With r²SCAN, we obtain for NbOI2 (C2) a volume of 29 Å³/atom.
Calculations on CsAg (Pm-3m) with r²SCAN yield a volume of 44 Å³/atom.
Calculations on SrCuSb (P6<sub>3</sub>/mmc) with r²SCAN yield a volume of 26 Å³/atom.
Calculations on BaGe<sub>3</sub>Te<sub>4</sub> (R-3m) with r²SCAN+rVV10 yield a volume of 30 Å³/atom.